Simulation summary

PBE run on HfW3S4O4 (space group Cmmm, #65), biaxial ε∥ = +1.5%, (001) plane finished: unit cell dimension a = 7.091 Å, length of lattice vector b = 8.695 Å, lattice parameter c = 6.037 Å, ρ_calc = 8.229 g/cm³, average nearest-neighbor distance ⟨dNN⟩ = 2.185 Å, shortest bond length from S to its first coordination sphere = 2.412 Å
PBE+D3(BJ) run on InGaSSe (space group R3m), +1.6% biaxial strain in the (0001) plane finished: unit cell dimension a = 3.881 Å, lattice parameter c = 23.73 Å, ρ_calc = 4.757 g/cm³, average nearest-neighbor distance ⟨dNN⟩ = 2.523 Å, shortest bond length from S to its first coordination sphere = 2.537 Å, distance from S to its farthest first-shell neighbor = 2.537 Å
PBEsol run on GeSc2S2Te2 (space group I-4m2) finished: unit cell dimension a = 5.647 Å, lattice parameter c = 10.35 Å, ρ_calc = 4.851 g/cm³, average nearest-neighbor distance ⟨dNN⟩ = 2.674 Å
PBE+U run on europium nickel silicide Eu2NiSi12 (space group P4/nbm, #125) finished: unit cell dimension a = 6.131 Å, lattice parameter c = 13.97 Å
PBE run on tetragonal BaTiO3 (space group P4mm) finished: unit cell dimension a = 3.991 Å, lattice parameter c = 4.219 Å, ρ_calc = 5.762 g/cm³, average nearest-neighbor distance ⟨dNN⟩ = 2.090 Å [measured: a = 3.99 Å, density 6.02 g/cm³ (tetragonal, calculated from crystal structure)]
PBEsol run on Ta2TiC3 (space group P-3m1), +1.5% uniaxial strain along [0001] finished: unit cell dimension a = 3.104 Å, lattice parameter c = 7.710 Å, ρ_calc = 11.51 g/cm³, average nearest-neighbor distance ⟨dNN⟩ = 2.199 Å, shortest bond length from C to its first coordination sphere = 2.187 Å, distance from C to its farthest first-shell neighbor = 2.224 Å
r2SCAN run on magnesium yttrium arsenide Mg3Y2As4 (space group P-43m, #215) finished: unit cell dimension a = 6.385 Å, ρ_calc = 3.512 g/cm³, average nearest-neighbor distance ⟨dNN⟩ = 2.731 Å
PBEsol run on nickel tin antimonide NiSnSb2 (space group R3m, #160) finished: unit cell dimension a = 4.216 Å, lattice parameter c = 21.52 Å, ρ_calc = 6.333 g/cm³, average nearest-neighbor distance ⟨dNN⟩ = 2.541 Å